DFT results

Ag6CrSiO8 (space group I41/amd); DFT (r2SCAN) (remark: without LO-TO splitting); top zone-centre optical mode: 926 cm-1
Ca1 Ge1 Se2 (space group Pm, monoclinic); DFT (r2SCAN); RI for light linearly polarised in the direction θ = 6° (from z), φ = 180° (from x): 2.972; RI for light linearly polarised in the direction θ = 84° (from z), φ = 0° (from x): 3.211; index of refraction for b-polarized light: 3.629
Cs1 Rb1 S2 Sn1 Te1 (space group C2/m, monoclinic), temperature: 300 K; r²SCAN+rVV10; κL: 0.52 W/(m K); isotopically pure lattice thermal conductivity: 0.52 W/(m K); κph with boundary scattering for 100 nm grains: 0.47 W/(m K); lattice thermal diffusivity αL: 0.48 mm²/s; constant-volume volumetric heat capacity ρc_v: 1.07 MJ/(m³ K); heat-capacity-weighted mean anharmonic linewidth relative to frequency (%): 6.6
D024 TiPt3 (space group P63/mmc), electrons; r²SCAN + spin-orbit coupling (remark: The undoped crystal's own electrons and holes change the coefficient by 10 μV/K or more up to 10²¹ per cm³ at 300 K, up to 10²¹ at 600 K and up to 10²¹ at 900 K, and the second set's often at heavier doping and lower temperature too. Those values, of which some even have their sign reversed, hang on the overlap, and on giving electrons and holes the same relaxation time. HSE06 gives these bands no gap); peak thermoelectric power factor per relaxation time at room temperature: 4.1 ×10¹⁰ W/(m K² s); peak thermoelectric power factor per relaxation time at 600 K: 2.4 ×10¹⁰ W/(m K² s)
Bi1 O11 Sr2 V3 (space group P-1, triclinic), hole carriers; r²SCAN + spin-orbit coupling (remark: The holes are so heavy that they may hop rather than move in bands, which the calculation assumes); peak thermoelectric power factor per relaxation time at room temperature: 3.9 ×10¹⁰ W/(m K² s); peak thermoelectric power factor per relaxation time at 600 K: 4.0 ×10¹⁰ W/(m K² s); peak thermoelectric power factor per relaxation time at 900 K: 3.7 ×10¹⁰ W/(m K² s)
MgGa2O4 (space group P4122); DFT (r2SCAN) (remark: signs depend on the cell's orientation); piezoelectric coefficient d14: -0.1 pC/N
Al3 Nd1 O8 Pb2 (space group Pn-3m, cubic); DFT (r2SCAN); vibrational Helmholtz free energy at 50 K: 69 meV/atom; vibrational Helmholtz free energy at 100 K: 66 meV/atom; vibrational Helmholtz free energy at 200 K: 54 meV/atom; vibrational Helmholtz free energy at 298 K: 34 meV/atom; vibrational Helmholtz free energy at 600 K: -62 meV/atom; vibrational Helmholtz free energy at 1000 K: -244 meV/atom
MgMnF5 (space group P-1); r²SCAN+U (remark: without LO-TO splitting); top zone-centre optical mode: 661 cm-1
Ag1 Ba4 O12 Sb3 (space group Im-3m, cubic), CB electrons; HSE06 + spin-orbit coupling; peak thermoelectric power factor per relaxation time at room temperature: 2.2 ×10¹⁰ W/(m K² s); peak thermoelectric power factor per relaxation time at 600 K: 6.0 ×10¹⁰ W/(m K² s); peak thermoelectric power factor per relaxation time at 900 K: 11 ×10¹⁰ W/(m K² s)
Na1 P15 (space group P-1, triclinic), hole carriers; r²SCAN + spin-orbit coupling; S (300 K, doping 1e+18 cm⁻³): 671 μV/K; S (300 K, doping 1e+19 cm⁻³): 472 μV/K; S (300 K, doping 1e+20 cm⁻³): 275 μV/K; S (300 K, doping 1e+21 cm⁻³): 81 μV/K
Ca1 Cu1 F1 S1 (space group P4/nmm, tetragonal); DFT (r2SCAN); ion-clamped dielectric constant: 5.13; vibrational part of the static dielectric constant: 8.81; optical index n: 2.27; linear birefringence: 0.326; normal-incidence reflectance below the band gap: 0.150; electronic part of the polarisability (αel): 8.30 Å³ per formula unit
NaBa3RuO6 (space group R-3c), at 600 K; DFT (r2SCAN); a-axis κph within one 100 nm crystallite: 1.6 W/(m K); lattice thermal conductivity along the b axis within a single 100 nm grain: 1.6 W/(m K); intragranular κ_lat along the c axis (grain size 100 nm): 1.8 W/(m K)
yttrium borate (space group Cmcm, orthorhombic); DFT (r2SCAN); elastic compliance S11 at 0 K: 4.52 1/TPa; elastic compliance S22 at 0 K: 4.40 1/TPa; elastic compliance S33 at 0 K: 4.04 1/TPa; elastic compliance S12 at 0 K: -0.68 1/TPa; elastic compliance S13 at 0 K: -1.45 1/TPa; elastic compliance S23 at 0 K: -1.38 1/TPa
La1 O6 Sb1 Sn1 (space group P312, trigonal); DFT (r2SCAN); largest thickness-shear coupling k²: 0.2 %; largest thin-film piezoelectric coefficient e31,f: 0.19 C/m²; highest figure of merit for piezoelectric energy harvesting: 0.3 GPa
half-Heusler HfIrSb; DFT (r2SCAN); average energy of the polar longitudinal-optic modes: 25 meV
Ca2CdSb2 (space group Pnma), at 300 K; r²SCAN+rVV10; Λ_median of heat-carrying phonons: 11 nm; median group velocity of heat-carrying phonons: 1.9 km/s; median lifetime of the phonons responsible for heat conduction: 5.8 ps
Cr1 In1 Se4 Zn1 (space group Imma, orthorhombic), temperature: 300 K; DFT (r2SCAN); size of cubic forces relative to harmonic forces in per cent for classical thermal motion: 18; percentage share of four-phonon interactions in the scattering of heat-conducting phonons: 7; wave-like tunneling share of κL in percent: 4
MnGeSe3 (space group R-3); r²SCAN+rVV10; Mn root mean square displacement (1D RMSD) at 298 K: 0.111 Å; Ge root mean square displacement (1D RMSD) at 298 K: 0.109 Å; Se root mean square displacement (1D RMSD) at 298 K: 0.115 Å
Ag2 Ba1 S2 Se2 Si1 (space group C2, monoclinic); r²SCAN+rVV10 and r²SCAN (remark: signs depend on the cell's orientation); piezoelectric modulus e14: -0.01 C/m²; piezoelectric modulus e16: -0.11 C/m²; piezoelectric modulus e21: -0.09 C/m²; piezoelectric modulus e22: -0.10 C/m²; piezoelectric modulus e23: -0.10 C/m²; piezoelectric modulus e25: 0.15 C/m²
dysprosium cobaltite (space group Pnma, orthorhombic), temperature: 600 K; r²SCAN+U; κL: 4.8 W/(m K); isotopically pure lattice thermal conductivity: 4.8 W/(m K); κph with boundary scattering for 100 nm grains: 3.6 W/(m K); lattice thermal diffusivity αL: 1.3 mm²/s; constant-volume volumetric heat capacity ρc_v: 3.74 MJ/(m³ K); heat-capacity-weighted mean anharmonic linewidth relative to frequency (%): 3.0
HZO (space group P2_1, monoclinic), hole carriers; PBEsol on HSE06 bands + spin-orbit coupling; drift mobility μa along a at room temperature: 3.2 cm²/Vs; μ_drift (∥ b, 300 K): 7.5 cm²/Vs; drift mobility μc along c at room temperature: 15 cm²/Vs
S3 Se1 Sn1 Zr1 (space group Pmn2_1, orthorhombic); r²SCAN+rVV10; ω_max: 342 cm-1; zone-center wavenumber νLO of the highest longitudinal mode: 341 cm-1; mean vibrational frequency: 184 cm-1; ΘD from the first moment of the phonon DOS: 354 K; largest phonon band gap: 0 cm-1; zero-point energy correction: 34.3 meV/atom
Li7 O6 U1 (space group R3, rhombohedral); r²SCAN+U (remark: without LO-TO splitting); top zone-centre optical mode: 702 cm-1
C12H10Cl2HgN2O4 (space group P-1, triclinic); r²SCAN+rVV10 (remark: without LO-TO splitting); top zone-centre optical mode: 3193 cm-1